First-principles data

CdIn2Se4 in I-42m, tetragonal by PET-OMat-S (machine-learned potential) -> volume per atom 30.2 Å³/atom